Calculated properties

Task: estimate the MGGAC result for blue gold (AuIn2).
Answer: density of states N(E) averaged over approximately EF ± 0.4 eV 0.328 states/eV per atom

Task: estimate the r²SCAN+SOC result for intermetallic Pt9In2Bi (P4/mmm).
Answer: density of states N(E) averaged over approximately EF ± 0.4 eV 0.450 states/eV per atom

Q: What does GGA-PBEsol give for indium sulfide (In3S4) (I41/amd)?
A: The density of states N(E) averaged over approximately EF ± 0.4 eV is 0.323 states/eV per atom.

Q: What does HSE give for a silicon-for-arsenic substitution (site 3 of 3) in Al5BN3As3 (P3m1) (1 in 12)?
A: The density of states N(E) averaged over approximately EF ± 0.4 eV is 0.079 states/eV per atom.